RPBE gives Mn diffusion within the Σ5 symmetric tilt grain boundary with (310) boundary plane and [001] tilt axis in fcc Ir (remark: the same calculation in r2SCAN missed its lab check) a substitutional manganese energy relative to the most stable manganese state there of 0.00 eV and an energy of the Mn interstitial/interstitialcy relative to the lowest-energy Mn configuration there of 0.85 eV.
r2SCAN predicts that Mn diffusion along the Σ27 (115)[1-10] symmetric tilt grain boundary in fcc Cu (remark: this method missed its lab check) has a substitutional manganese energy relative to the most stable manganese state there of 0.00 eV, an excess energy of the Mn_Cu–V_Cu defect complex over the most favorable Mn state there of 0.87 eV and an energy of the Mn interstitial/interstitialcy relative to the lowest-energy Mn configuration there of 1.50 eV.